Relaxed structures from a DFT study of an O vacancy holding one H in amorphous In-Ga-Mg oxide (In:Ga:Mg = 1:1:1)

They can include metastable forms and reference structures, such as a clean host or a free molecule. Learned potentials proposed many of the starting structures, and made any amorphous part.

A periodic cell (Ga22HIn22Mg22O87, charge +1), relaxed in r2SCAN:
154
Lattice="12.4633 0 0 0 12.4633 0 0 0 12.4633" pbc="T T T"
Mg 9.081 3.77 0.248
Ga 2.988 4.415 0.16
O 8.314 5.669 0.178
O 10.842 9.97 0.176
O 6.308 11.095 0.24
In 4.206 11.249 0.161
O 8.504 0.8 0.557
Ga 11.761 0.795 0.826
Mg 6.959 9.379 0.913
O 0.606 11.679 0.881
O 10.688 2.535 1.01
O 0.171 5.124 1.015
O 0.314 7.853 1.02
O 4.341 9.279 0.953
O 0.734 1.792 1.443
O 5.762 1.458 1.596
Mg 11.191 6.569 1.587
Mg 1.649 6.384 1.683
O 3.344 12.212 1.746
In 0.506 9.78 1.82
Mg 9.937 9.652 1.938
In 7.132 12.232 1.885
O 2.946 4.658 2.009
Mg 7.79 6.496 2.019
Ga 9.369 1.572 2.078
O 6.146 5.017 2.051
O 10.632 0.16 2.221
Ga 1.64 0.337 2.16
O 8.622 3.387 2.227
In 12.175 3.502 2.214
O 9.652 7.698 2.285
O 6.515 8.104 2.339
O 8.117 10.378 2.276
Ga 4.711 8.616 2.64
H 2.049 9.597 2.693
In 6.659 3.023 2.836
O 3.379 7.366 2.879
O 10.924 5.035 3.059
O 11.392 10.053 3.241
In 4.36 0.693 3.342
In 4.53 5.555 3.341
O 8.085 1.07 3.365
O 2.459 1.552 3.526
Mg 2.572 3.513 3.53
O 1.039 6.494 3.625
O 0.779 12.069 3.715
O 4.817 2.773 3.788
O 5.946 11.928 3.762
Ga 11.35 11.979 3.802
In 7.176 9.515 3.944
O 8.305 6.09 3.984
O 0.677 3.572 4.091
In 9.304 4.213 4.075
Ga 9.626 7.367 4.113
Ga 2.121 7.758 4.303
O 5.074 9.3 4.306
O 11.387 1.333 4.646
O 7.457 3.589 4.948
In 12.15 5.405 4.883
O 5.507 6.505 4.851
In 0.92 1.659 5.046
O 11.174 7.296 5.007
O 8.899 8.886 4.97
Mg 1.765 11.086 5.029
Mg 7.346 0.383 5.101
O 3.321 4.601 5.055
O 1.228 9.237 5.104
Mg 11.66 9.188 5.112
Mg 7.002 5.527 5.395
O 3.514 11.873 5.365
Mg 5.179 10.861 5.512
O 10.578 11.383 5.455
O 7.388 10.914 5.711
In 4.473 2.935 5.821
O 10.344 4.522 5.851
O 2.931 7.489 5.984
Ga 9.147 10.415 6.032
Mg 4.929 7.885 6.079
Mg 10.445 0.878 6.245
O 5.833 1.227 6.287
O 2.626 2.076 6.45
O 8.561 0.971 6.685
O 1.11 12.233 6.69
O 0.578 5.058 6.76
In 2.622 5.555 6.815
Ga 2.913 0.29 6.896
In 7.497 2.805 6.957
O 5.359 9.601 7.032
O 5.625 4.062 7.098
O 7.885 5.903 7.07
O 11.829 9.157 7.147
In 1.393 8.684 7.198
Ga 9.557 5.175 7.381
O 9.23 10.42 7.889
O 11.212 1.15 8.014
O 5.176 7.053 8.03
Mg 6.997 10.139 7.952
Ga 5.826 0.662 8.085
O 4.097 0.004 8.27
O 8.992 3.609 8.264
O 1.484 6.893 8.273
Ga 0.172 0.056 8.372
O 2.614 9.815 8.38
Ga 12.414 5.665 8.46
Ga 6.716 6.192 8.479
Mg 8.873 0.033 8.599
O 10.612 6.048 8.604
Ga 10.918 9.75 8.604
Mg 4.56 8.884 8.713
O 6.969 11.914 8.746
O 3.027 4.746 8.836
O 6.445 2.197 8.905
In 4.922 3.734 9.104
Mg 10.611 2.711 9.207
O 1.566 0.863 9.329
O 12.384 3.89 9.324
O 11.986 11.104 9.345
In 1.779 2.971 9.588
O 7.931 7.141 9.599
O 6.522 4.852 9.806
O 6.187 9.54 9.81
O 3.705 2.249 9.946
Mg 7.921 3.113 9.946
Ga 3.389 0.38 9.975
O 9.131 1.505 9.975
In 2.452 6.44 10.136
O 10.559 8.747 10.123
Ga 2.229 9.736 10.168
O 3.443 8.303 10.398
O 0.384 6.436 10.503
In 9.468 6.229 10.671
Ga 6.905 8.139 10.747
Mg 6.695 11.332 10.681
O 8.781 11.316 10.723
O 10.111 4.146 10.967
O 2.889 11.287 10.954
O 5.045 0.25 11.085
O 0.777 9.384 11.188
Ga 9.562 9.733 11.345
Ga 9.416 0.461 11.452
O 1.648 3.768 11.532
In 12.14 4.694 11.495
Mg 12.21 11.088 11.463
O 11.245 0.366 11.605
Ga 12.157 7.939 11.601
O 7.319 3.148 11.835
O 5.809 7.129 11.811
In 5.61 1.994 12.043
O 4.634 3.874 11.998
O 8.13 8.784 11.974
In 6.359 5.118 12.135
O 10.823 6.747 12.084
Mg 4.066 7.801 12.191
O 2.863 6.261 12.254

A periodic cell (Ga22HIn22Mg22O87, charge +1), relaxed in HSE06:
154
Lattice="12.4633 0 0 0 12.4633 0 0 0 12.4633" pbc="T T T"
Mg 9.086 3.777 0.249
Ga 3.009 4.423 0.167
O 8.306 5.663 0.185
O 10.818 9.987 0.169
In 4.2 11.242 0.165
O 6.291 11.091 0.255
O 8.505 0.793 0.562
Ga 11.752 0.783 0.843
O 4.292 9.274 0.945
Mg 6.995 9.397 0.92
O 0.598 11.669 0.9
O 10.68 2.533 1.023
O 0.156 5.135 1.013
O 0.329 7.871 1.053
O 0.718 1.787 1.451
O 5.782 1.469 1.596
Mg 11.177 6.583 1.584
Mg 1.643 6.377 1.703
O 3.342 12.239 1.72
Mg 9.948 9.663 1.939
In 0.526 9.791 1.859
In 7.131 12.237 1.889
O 2.95 4.67 2.014
Mg 7.768 6.495 2.017
Ga 9.36 1.571 2.078
O 6.141 5.016 2.078
Ga 1.638 0.341 2.162
O 8.619 3.386 2.234
In 12.166 3.508 2.197
O 10.635 0.176 2.251
O 9.647 7.713 2.288
O 6.508 8.119 2.318
O 8.123 10.389 2.284
Ga 4.706 8.625 2.624
H 2.069 9.622 2.717
In 6.662 3.032 2.839
O 3.389 7.37 2.905
O 10.92 5.036 3.051
O 11.402 10.058 3.249
In 4.363 0.706 3.309
O 8.077 1.073 3.362
In 4.531 5.561 3.351
O 2.467 1.559 3.517
Mg 2.557 3.524 3.522
O 1.056 6.485 3.645
O 5.929 11.94 3.741
O 0.792 12.067 3.722
O 4.836 2.756 3.787
Ga 11.361 11.988 3.822
In 7.173 9.516 3.932
O 8.3 6.104 3.979
O 0.663 3.566 4.064
In 9.294 4.239 4.064
Ga 9.617 7.384 4.109
Ga 2.135 7.746 4.325
O 5.088 9.305 4.285
O 11.417 1.315 4.689
In 12.139 5.407 4.858
O 5.504 6.499 4.861
In 0.935 1.668 5.033
O 7.471 3.598 4.953
O 3.326 4.588 5.05
O 11.172 7.301 4.986
O 8.876 8.887 4.969
Mg 1.763 11.077 5.043
Mg 7.336 0.381 5.089
O 1.242 9.222 5.122
Mg 11.672 9.181 5.116
Mg 7.004 5.531 5.394
O 3.511 11.853 5.367
Mg 5.175 10.851 5.497
O 10.563 11.38 5.452
O 7.376 10.919 5.681
In 4.47 2.916 5.801
O 10.332 4.546 5.833
O 2.926 7.464 6.011
Ga 9.128 10.423 6.018
Mg 4.932 7.869 6.096
Mg 10.451 0.865 6.266
O 5.833 1.219 6.278
O 2.63 2.057 6.418
O 8.56 0.968 6.688
O 0.578 5.037 6.717
O 1.124 12.219 6.718
In 2.607 5.53 6.801
Ga 2.918 0.278 6.883
In 7.497 2.796 6.942
O 5.356 9.598 7.025
O 5.612 4.032 7.078
O 7.881 5.898 7.074
O 11.83 9.163 7.146
In 1.377 8.661 7.213
Ga 9.548 5.168 7.373
O 9.214 10.437 7.87
O 11.248 1.184 8.008
O 5.203 7.061 8.034
Mg 6.98 10.137 7.958
Ga 5.824 0.657 8.069
O 4.091 0.023 8.269
O 8.988 3.602 8.253
O 1.437 6.858 8.274
Ga 0.186 0.072 8.384
Ga 12.408 5.62 8.406
O 2.602 9.773 8.387
Ga 6.727 6.188 8.488
Mg 8.838 0.03 8.606
O 10.623 6.017 8.595
Ga 10.906 9.775 8.588
Mg 4.56 8.873 8.708
O 3.028 4.751 8.823
O 6.946 11.906 8.751
O 6.451 2.191 8.875
In 4.921 3.724 9.064
Mg 10.613 2.71 9.194
O 12.412 3.898 9.324
O 11.967 11.127 9.339
O 1.571 0.875 9.364
In 1.791 2.97 9.617
O 7.937 7.101 9.632
O 6.496 4.835 9.791
O 6.187 9.525 9.808
O 3.716 2.264 9.931
Mg 7.907 3.094 9.924
Ga 3.401 0.389 9.979
O 9.142 1.507 9.973
In 2.443 6.434 10.126
O 10.515 8.777 10.082
Ga 2.236 9.729 10.176
O 3.432 8.282 10.392
O 0.41 6.456 10.569
In 9.502 6.238 10.68
Ga 6.907 8.129 10.749
Mg 6.685 11.319 10.688
O 8.761 11.328 10.729
O 2.928 11.272 10.94
O 10.156 4.18 10.994
O 5.043 0.27 11.105
O 0.768 9.398 11.181
Ga 9.554 9.736 11.33
Ga 9.413 0.461 11.454
O 1.662 3.762 11.55
In 12.173 4.702 11.493
Mg 12.181 11.079 11.47
O 11.235 0.36 11.628
Ga 12.205 7.936 11.647
O 7.33 3.147 11.814
O 5.808 7.112 11.797
O 4.656 3.862 12.041
O 8.117 8.801 11.962
In 5.628 1.998 12.057
In 6.371 5.113 12.109
O 10.809 6.82 12.095
O 2.876 6.252 12.24
Mg 4.072 7.79 12.178

A periodic cell (Ga22In22Mg22O88), relaxed in r2SCAN:
154
Lattice="12.4633 0 0 0 12.4633 0 0 0 12.4633" pbc="T T T"
Ga 2.971 4.224 0.01
O 6.303 11.259 0.232
In 4.195 11.431 0.15
Mg 9.15 3.815 0.272
O 10.742 10.075 0.322
O 8.481 0.781 0.647
Ga 11.69 0.803 0.9
O 0.124 5.17 0.883
O 4.45 9.444 0.865
O 0.606 11.615 0.95
Mg 6.605 9.451 0.985
O 10.71 2.553 1.117
Mg 8.481 7.255 1.056
O 0.485 7.847 1.068
O 0.727 1.741 1.389
O 5.729 1.44 1.672
Mg 1.855 6.238 1.655
Mg 11.373 6.591 1.666
O 2.626 4.344 1.78
O 5.969 4.699 1.794
In 0.389 9.76 1.847
O 3.319 12.07 1.89
In 7.102 12.206 2.04
Ga 9.342 1.606 2.141
O 3.706 7.233 2.105
O 6.816 7.809 2.107
Mg 9.855 9.881 2.122
Ga 1.644 0.349 2.179
O 8.575 3.399 2.243
In 12.394 3.556 2.158
O 10.595 0.144 2.316
O 9.884 7.845 2.313
O 7.909 10.27 2.395
Ga 3.892 9.05 2.579
In 5.471 6.365 2.822
In 6.616 2.996 2.955
O 11.003 5.049 3.035
O 2.179 9.415 3.185
O 11.417 10.111 3.348
In 4.3 0.732 3.438
O 8.089 1.085 3.455
O 2.453 1.652 3.45
Mg 2.833 3.684 3.563
O 1.169 6.499 3.575
O 0.812 12.114 3.763
In 7.067 8.914 3.914
Ga 11.387 12.031 3.906
O 5.906 12.066 3.875
O 4.806 2.747 3.958
In 9.314 4.28 4.025
O 5.01 9.393 3.986
O 0.775 3.644 4.078
O 8.372 6.136 4.102
Ga 9.695 7.362 4.103
Ga 1.82 7.918 4.445
O 11.446 1.334 4.747
Mg 1.871 10.836 4.735
O 5.876 6.949 4.777
In 12.193 5.402 4.853
O 8.916 8.908 4.948
In 0.983 1.738 4.989
O 7.467 3.646 4.971
O 11.27 7.332 4.956
Mg 7.265 0.384 5.192
O 3.286 4.541 5.326
Mg 11.461 9.27 5.282
O 3.468 11.766 5.332
O 0.961 9.266 5.419
Mg 5.199 10.805 5.391
Mg 7.024 5.559 5.465
O 10.484 11.393 5.496
O 10.361 4.533 5.83
O 7.247 10.908 5.823
O 2.945 7.543 5.873
In 4.371 2.917 6.003
Ga 8.995 10.463 6.018
Mg 4.856 7.862 6.176
Mg 10.419 0.894 6.297
O 5.764 1.276 6.425
O 2.508 1.856 6.49
O 8.522 0.996 6.72
O 0.551 5.155 6.756
In 2.58 5.702 6.847
Ga 2.814 0.04 6.906
O 1.083 11.854 6.944
In 7.422 2.816 6.994
O 5.241 9.587 7.007
O 7.899 5.939 7.127
O 5.653 4.115 7.157
O 11.524 9.106 7.306
Ga 9.55 5.146 7.357
In 1.109 8.972 7.466
Mg 6.869 10.241 7.896
O 9.052 10.503 7.9
O 11.218 1.149 8.042
O 5.153 7.055 8.071
Ga 5.657 0.726 8.226
O 8.995 3.596 8.266
O 1.388 7.026 8.308
O 4.019 12.28 8.303
Ga 12.378 5.728 8.426
Ga 6.728 6.225 8.525
Ga 0.104 12.435 8.452
Mg 8.743 0.077 8.599
O 10.575 6.077 8.587
O 2.595 9.755 8.573
Ga 10.633 9.795 8.716
O 2.996 4.85 8.841
Mg 4.505 8.897 8.771
O 6.851 11.966 8.82
O 6.419 2.228 9
Mg 10.596 2.687 9.202
In 4.902 3.816 9.21
O 12.36 3.917 9.205
In 1.732 2.953 9.328
O 3.637 2.195 9.378
O 11.785 11.087 9.445
O 1.415 0.831 9.485
O 7.908 7.194 9.646
O 6.573 4.874 9.833
Ga 3.245 0.39 9.937
O 6.14 9.543 9.858
O 9.108 1.487 10.014
Mg 7.924 3.131 9.959
In 2.417 6.486 10.128
O 10.292 8.738 10.179
Ga 2.248 9.709 10.371
In 9.607 6.312 10.578
O 0.296 6.406 10.564
O 3.435 8.29 10.599
Mg 6.673 11.321 10.698
Ga 6.841 8.128 10.797
O 8.712 11.284 10.826
O 10.201 4.151 10.962
O 2.802 11.333 11.037
O 4.876 0.409 11.097
O 0.665 9.371 11.209
O 1.645 3.547 11.365
In 12.229 4.512 11.415
Ga 9.355 0.445 11.509
Ga 9.474 9.715 11.51
Mg 12.12 11.088 11.512
O 11.183 0.363 11.69
O 4.626 3.755 11.706
Ga 12.222 7.851 11.716
O 5.769 7.08 11.847
O 7.403 3.15 11.867
In 5.741 1.979 12.14
In 6.383 5.081 12.107
O 2.853 6.079 12.133
O 10.658 7.033 12.235
O 8.006 8.758 12.167
O 8.386 5.679 12.4
Mg 4.029 7.655 12.447

A periodic cell (Ga22HIn22Mg22O87, net moment 1 μB), relaxed in r2SCAN:
154
Lattice="12.4633 0 0 0 12.4633 0 0 0 12.4633" pbc="T T T"
Mg 3.987 7.683 0.002
Ga 2.884 4.295 0.082
O 8.355 5.706 0.093
O 10.758 9.838 0.087
Mg 9.119 3.808 0.203
O 6.306 11.222 0.217
In 4.179 11.264 0.18
O 8.479 0.86 0.585
Ga 11.739 0.87 0.826
Mg 6.773 9.436 0.902
O 0.534 11.767 0.871
O 10.7 2.584 1.006
O 0.207 5.174 1.034
O 4.565 9.359 0.987
O 0.282 7.959 1.178
O 0.717 1.853 1.497
O 5.749 1.513 1.61
Mg 11.252 6.573 1.63
Mg 1.741 6.377 1.665
O 3.306 12.292 1.737
Mg 9.909 9.647 1.93
In 7.105 12.265 1.893
O 2.88 4.468 1.951
O 6.235 4.945 1.954
Mg 7.834 6.509 1.953
In 0.617 9.909 2.01
Ga 9.363 1.622 2.09
O 3.732 7.066 2.057
O 10.611 0.219 2.236
Ga 1.607 0.387 2.182
In 12.181 3.56 2.234
O 9.666 7.69 2.232
O 8.096 10.41 2.234
O 8.69 3.434 2.257
O 6.601 8.079 2.33
Ga 4.736 8.476 2.65
In 6.722 3.024 2.87
O 10.979 5.108 3.089
In 4.535 5.435 3.135
O 11.317 10.106 3.246
In 4.344 0.814 3.286
H 2.753 9.046 3.285
O 8.041 1.109 3.368
O 2.426 1.592 3.606
Mg 2.488 3.569 3.613
O 1.261 6.539 3.621
O 0.757 12.042 3.698
O 4.833 2.877 3.811
O 5.854 11.988 3.756
Ga 11.309 11.986 3.809
In 7.221 9.474 3.892
O 8.321 6.097 3.965
In 9.378 4.252 4.119
Ga 9.644 7.369 4.066
O 0.607 3.61 4.189
Ga 2.055 8.023 4.295
O 5.158 9.232 4.279
O 11.36 1.306 4.683
O 5.417 6.431 4.692
O 7.514 3.605 4.944
In 12.279 5.538 4.908
O 11.229 7.356 4.881
O 8.939 8.884 4.96
Mg 7.251 0.369 5.084
In 0.882 1.666 5.122
Mg 1.666 11.11 5.114
O 3.233 4.593 5.155
Mg 11.518 9.256 5.21
Mg 6.944 5.522 5.32
O 1.025 9.322 5.25
Mg 5.101 10.824 5.464
O 10.534 11.336 5.486
O 3.423 11.815 5.46
O 7.323 10.89 5.627
O 2.989 7.656 5.822
In 4.353 2.926 5.855
O 10.459 4.581 5.88
Mg 4.952 7.91 5.936
Ga 9.05 10.422 6.053
Mg 10.356 0.815 6.232
O 5.752 1.225 6.291
O 2.545 2.025 6.54
O 8.471 0.939 6.642
O 0.975 12.257 6.697
O 0.7 5.762 6.849
In 7.396 2.768 6.929
In 2.896 5.798 6.866
Ga 2.812 0.219 6.984
O 7.846 5.879 6.998
O 5.251 9.579 7.017
O 5.579 4.027 7.093
Ga 9.483 5.126 7.345
In 1.334 8.684 7.286
O 11.732 9.022 7.256
O 5.196 6.965 7.848
O 9.118 10.378 7.896
O 10.989 0.973 8.048
Mg 6.844 10.083 8.004
Ga 5.745 0.632 8.09
O 8.918 3.557 8.213
O 2.555 7.36 8.298
O 4.032 12.441 8.325
Ga 12.252 5.442 8.417
Ga 6.699 6.138 8.434
Ga 0.041 12.447 8.389
O 2.4 10.036 8.474
Mg 8.848 0.026 8.591
O 10.49 5.997 8.591
Mg 4.31 8.722 8.623
Ga 10.785 9.685 8.641
O 6.917 11.893 8.722
O 2.98 4.688 8.805
O 6.355 2.162 8.92
O 12.276 3.618 8.914
In 4.838 3.698 9.121
Mg 10.53 2.639 9.166
O 1.447 0.795 9.313
O 11.791 11.076 9.386
In 1.684 2.942 9.469
O 7.832 7.116 9.602
O 6.48 4.804 9.763
O 6.065 9.507 9.798
O 3.578 2.221 9.927
Mg 7.825 3.116 9.904
Ga 3.284 0.369 10.009
O 9.038 1.526 9.988
O 0.45 6.139 10.006
In 2.492 6.465 10.126
O 10.295 8.682 10.117
Ga 2.211 9.755 10.27
In 9.513 6.331 10.612
Ga 6.749 8.092 10.737
O 3.413 8.4 10.652
Mg 6.594 11.334 10.652
O 8.687 11.361 10.736
O 10.202 4.206 10.952
O 4.983 0.265 11.07
O 2.759 11.357 11.074
O 0.655 9.43 11.167
Ga 9.359 9.745 11.3
Mg 12.212 11.193 11.431
Ga 9.34 0.5 11.466
O 1.502 3.646 11.472
In 12.172 4.82 11.494
O 11.164 0.391 11.628
O 7.318 3.158 11.828
O 5.681 7.033 11.774
O 4.582 3.836 11.939
In 5.601 1.984 12.043
O 11.006 6.746 12.009
Ga 11.904 8.342 11.955
O 7.954 8.802 11.972
In 6.356 5.094 12.114
O 2.716 6.134 12.168

A periodic cell (Ga22HIn22Mg22O87, net moment 1 μB), relaxed in HSE06:
154
Lattice="12.4633 0 0 0 12.4633 0 0 0 12.4633" pbc="T T T"
Ga 2.893 4.308 0.096
O 8.352 5.704 0.094
O 10.749 9.841 0.087
Mg 9.117 3.812 0.203
O 6.299 11.231 0.227
In 4.186 11.273 0.185
O 8.486 0.855 0.589
Ga 11.733 0.866 0.842
Mg 6.779 9.449 0.9
O 0.53 11.77 0.883
O 10.697 2.586 1.018
O 0.204 5.183 1.044
O 4.555 9.364 0.974
O 0.277 7.972 1.188
O 0.702 1.854 1.51
O 5.769 1.529 1.602
Mg 11.253 6.584 1.631
Mg 1.739 6.386 1.68
O 3.308 12.326 1.71
O 6.249 4.943 1.948
Mg 7.83 6.518 1.944
Mg 9.915 9.655 1.939
In 7.108 12.27 1.893
O 2.891 4.49 1.965
In 0.627 9.914 2.02
Ga 9.358 1.623 2.089
O 3.735 7.073 2.052
Ga 1.61 0.396 2.18
In 12.172 3.567 2.227
O 9.67 7.699 2.234
O 8.095 10.417 2.235
O 10.616 0.238 2.264
O 8.694 3.433 2.264
O 6.601 8.09 2.317
Ga 4.736 8.485 2.633
In 6.733 3.032 2.87
O 10.973 5.112 3.086
In 4.556 5.443 3.101
In 4.358 0.852 3.235
O 11.331 10.117 3.249
H 2.75 9.04 3.289
O 8.03 1.116 3.36
O 2.445 1.611 3.588
Mg 2.47 3.598 3.62
O 1.251 6.541 3.634
O 5.833 12.008 3.731
O 0.773 12.064 3.711
O 4.854 2.889 3.804
Ga 11.323 11.992 3.824
In 7.218 9.476 3.879
O 8.313 6.112 3.962
In 9.364 4.28 4.108
Ga 9.636 7.382 4.066
O 0.589 3.607 4.17
Ga 2.06 8.014 4.31
O 5.167 9.223 4.265
O 11.39 1.288 4.725
O 5.408 6.406 4.682
O 7.523 3.612 4.942
In 12.256 5.539 4.899
O 11.216 7.36 4.885
O 8.914 8.884 4.955
Mg 7.238 0.371 5.07
In 0.902 1.668 5.1
Mg 1.663 11.108 5.12
O 3.211 4.57 5.182
Mg 11.532 9.252 5.221
Mg 6.939 5.519 5.323
O 1.037 9.318 5.265
Mg 5.099 10.809 5.449
O 10.525 11.325 5.479
O 3.419 11.773 5.477
O 7.322 10.899 5.585
In 4.35 2.919 5.833
O 2.99 7.632 5.827
O 10.432 4.596 5.864
Mg 4.948 7.887 5.939
Ga 9.036 10.424 6.041
Mg 10.358 0.793 6.243
O 5.754 1.222 6.28
O 2.555 1.995 6.493
O 8.47 0.937 6.634
O 0.99 12.238 6.726
O 0.662 5.691 6.839
In 7.395 2.76 6.913
In 2.823 5.776 6.855
Ga 2.821 0.204 6.974
O 7.837 5.876 7.005
O 5.263 9.569 7.005
O 5.577 4 7.072
Ga 9.471 5.121 7.343
In 1.344 8.715 7.3
O 11.75 9.034 7.268
O 5.213 6.982 7.869
O 9.118 10.386 7.88
O 10.993 0.965 8.05
Mg 6.829 10.075 8.021
Ga 5.75 0.628 8.072
O 8.91 3.547 8.2
O 4.032 0.004 8.326
O 2.504 7.33 8.282
Ga 12.242 5.401 8.424
Ga 6.702 6.14 8.446
Ga 0.055 12.461 8.399
O 2.437 10.007 8.493
Mg 8.831 0.028 8.584
O 10.485 5.962 8.599
Mg 4.308 8.712 8.611
Ga 10.787 9.707 8.637
O 6.909 11.887 8.72
O 2.976 4.68 8.804
O 6.356 2.158 8.894
O 12.28 3.585 8.928
Mg 10.527 2.621 9.143
In 4.835 3.689 9.076
O 1.453 0.808 9.342
O 11.802 11.086 9.388
In 1.683 2.944 9.518
O 7.839 7.086 9.635
O 6.453 4.792 9.752
O 6.073 9.502 9.807
O 3.586 2.238 9.934
Mg 7.811 3.102 9.887
Ga 3.299 0.382 10.012
O 9.041 1.526 9.986
O 0.459 6.095 10.002
In 2.489 6.454 10.113
O 10.286 8.708 10.105
Ga 2.227 9.75 10.288
In 9.526 6.315 10.622
O 3.406 8.372 10.64
Ga 6.755 8.087 10.744
Mg 6.593 11.335 10.656
O 8.679 11.367 10.745
O 10.223 4.228 10.982
O 4.991 0.287 11.084
O 2.8 11.35 11.068
O 0.66 9.441 11.171
Ga 9.355 9.75 11.296
Mg 12.203 11.194 11.435
Ga 9.339 0.503 11.464
O 1.503 3.648 11.505
In 12.182 4.831 11.512
O 11.156 0.385 11.649
O 7.317 3.159 11.811
O 5.689 7.024 11.775
In 5.6 2 12.046
O 4.591 3.836 11.99
O 11.017 6.767 11.999
Ga 11.906 8.363 11.974
O 7.948 8.816 11.97
In 6.364 5.091 12.104
O 2.716 6.134 12.156
Mg 3.993 7.675 12.453

A periodic cell (Ga22HIn22Mg22O87, charge -1), relaxed in r2SCAN:
154
Lattice="12.4633 0 0 0 12.4633 0 0 0 12.4633" pbc="T T T"
Ga 2.875 4.177 0.017
Mg 4.01 7.686 0.057
O 10.723 9.866 0.088
Mg 9.183 3.829 0.181
O 6.274 11.2 0.23
In 4.127 11.255 0.205
O 8.488 0.826 0.613
Ga 11.716 0.941 0.802
O 0.49 11.873 0.789
O 10.715 2.64 1.044
Mg 6.63 9.412 0.974
O 0.206 5.37 1.113
Mg 8.458 7.177 1.05
O 4.567 9.402 1.133
O 0.318 8.136 1.302
O 0.716 1.9 1.454
H 2.36 10.091 1.53
O 3.337 0.045 1.631
O 5.779 1.512 1.654
Mg 2 6.165 1.727
O 2.635 4.242 1.816
O 6.108 4.748 1.756
In 7.102 12.25 1.919
O 3.81 7.097 2.023
Mg 9.946 9.761 1.973
In 0.658 10.106 1.969
Ga 9.357 1.655 2.1
Ga 1.636 0.495 2.157
In 12.393 3.644 2.234
O 9.884 7.763 2.23
O 6.963 7.889 2.224
O 8.06 10.376 2.234
O 10.646 0.276 2.281
O 8.637 3.434 2.257
Mg 11.753 6.795 2.373
In 5.616 6.407 2.83
Ga 3.773 8.879 2.793
In 6.659 3.05 2.913
O 11.062 5.001 3.188
O 11.389 10.148 3.224
In 4.329 0.816 3.316
O 8.061 1.074 3.385
O 0.876 11.851 3.517
O 2.413 1.606 3.642
Mg 2.828 3.703 3.643
O 1.168 6.566 3.558
In 7.179 9.366 3.843
O 5.821 11.973 3.758
Ga 11.419 12.019 3.809
O 4.82 2.794 3.938
Ga 9.537 7.337 4.029
In 9.363 4.262 4.096
O 0.792 3.701 4.22
O 8.287 6.055 4.152
O 5.141 9.168 4.173
Ga 2.073 8.027 4.271
O 11.258 7.322 4.6
O 11.597 1.252 4.756
O 5.489 6.406 4.835
O 8.986 8.916 4.89
O 7.538 3.529 4.979
In 12.302 5.48 5.004
Mg 7.241 0.349 5.074
Mg 11.482 9.207 5.141
Mg 1.644 11.085 5.122
In 1.029 1.873 5.233
O 0.989 9.289 5.221
Mg 5.131 10.766 5.434
O 10.529 11.361 5.435
O 3.137 4.438 5.486
Mg 6.904 5.376 5.502
O 3.428 11.718 5.488
O 7.295 10.854 5.563
O 10.475 4.526 5.899
O 2.943 7.64 5.862
Mg 4.923 7.906 5.932
In 4.384 2.876 5.996
Ga 9.031 10.459 5.983
Mg 10.418 0.809 6.216
O 5.767 1.176 6.37
O 8.512 0.891 6.614
O 2.595 1.897 6.682
O 0.98 12.145 6.743
O 0.692 5.948 6.889
Ga 2.81 0.064 7.035
In 7.419 2.683 6.968
In 2.984 5.814 6.981
O 5.273 9.537 7.031
O 7.868 5.866 7.083
O 5.684 4.016 7.154
O 11.664 8.965 7.201
Ga 9.484 5.06 7.345
In 1.278 8.578 7.263
O 9.079 10.388 7.827
O 5.133 6.903 7.861
Mg 6.867 10.048 8.039
O 10.971 0.928 8.06
Ga 5.709 0.589 8.167
O 8.927 3.51 8.24
Ga 12.272 5.414 8.417
O 2.56 7.37 8.374
O 4.027 12.314 8.386
Ga 0.017 12.382 8.39
O 10.509 5.992 8.532
Ga 6.657 6.1 8.456
O 2.32 9.976 8.483
Mg 8.87 0.012 8.55
Mg 4.254 8.703 8.626
Ga 10.719 9.654 8.585
O 12.29 3.561 8.677
O 6.928 11.87 8.742
O 2.994 4.678 8.889
O 6.319 2.124 8.993
Mg 10.557 2.62 9.208
In 4.818 3.662 9.241
O 1.363 0.727 9.396
O 11.707 11.027 9.374
In 1.618 2.906 9.453
O 7.777 7.128 9.581
O 3.496 2.156 9.839
O 6.479 4.788 9.803
Mg 7.823 3.083 9.918
O 6.092 9.5 9.863
Ga 3.227 0.329 10.031
O 9.014 1.484 9.975
O 0.454 6.085 10.007
O 10.088 8.68 10.01
In 2.49 6.435 10.178
Ga 2.158 9.71 10.291
In 9.579 6.365 10.444
O 3.402 8.401 10.719
Mg 6.56 11.343 10.677
Ga 6.763 8.072 10.775
O 8.627 11.321 10.801
O 10.303 4.164 10.897
O 4.956 0.267 11.091
O 2.745 11.309 11.08
O 0.587 9.422 11.177
Ga 9.337 9.718 11.313
O 1.417 3.655 11.431
Mg 12.171 11.219 11.407
Ga 9.301 0.479 11.468
O 11.121 0.428 11.608
In 12.146 4.946 11.621
O 7.358 3.123 11.84
O 4.572 3.754 11.776
O 10.972 6.833 11.915
O 5.733 7.052 11.882
In 5.647 1.944 12.096
In 6.369 5.05 12.083
Ga 11.922 8.352 12.137
O 7.997 8.69 12.115
O 2.805 6.062 12.177
O 8.413 5.692 12.278
